First-principles data

crystal; system; theory; remark; result
gaseous CoF(CO)3; name: tricarbonylfluorocobalt; ωB97M-V//ωB97X-D3(BJ); a ground state's spin is unsure; "Co 3d component of the MO emptied upon vertical ionization 63 %; C 2p component of the MO emptied upon vertical ionization 13 %; O 2p component of the MO emptied upon vertical ionization 10 %; F 2p component of the MO emptied upon vertical ionization 9 %; root-mean-square orbital radius r_rms of the electron removed by vertical ionization 1.4 Å"
gaseous Co(CO)(NO)(PH3); name: carbonyl(nitrosyl)(phosphine)cobalt; ωB97M-V//ωB97X-D3(BJ); "spin-contaminated; not a one-electron transition, so may not be a spectrum's first strong band"; "Co 3d component of the MO emptied upon vertical ionization 93 %; Co 4s component of the MO emptied upon vertical ionization 4 %; root-mean-square orbital radius r_rms of the electron removed by vertical ionization 0.8 Å"
gaseous Co(OMe)2; name: dimethoxocobalt; ωB97M-V//ωB97X-D3(BJ); -; "Co 3d component of the MO emptied upon vertical ionization 72 %; Co 4s component of the MO emptied upon vertical ionization 25 %; root-mean-square orbital radius r_rms of the electron removed by vertical ionization 1.1 Å"
gaseous CoCl2(NHMe2); name: dichloro(dimethylamine)cobalt; ωB97M-V//ωB97X-D3(BJ); -; "Co 3d component of the MO emptied upon vertical ionization 82 %; Cl 3p component of the MO emptied upon vertical ionization 13 %; Co 4s component of the MO emptied upon vertical ionization 4 %; root-mean-square orbital radius r_rms of the electron removed by vertical ionization 1.1 Å"